formula, space group, theory, frequency of the lowest Γ-point optical mode (negative values denote imaginary frequencies) [1/cm]
Pb4GeSn3, P2, DFT (LDA), 18.27
SrSb2Sc2O7, R32, MACE-MPA-0 (machine-learned potential), 37.47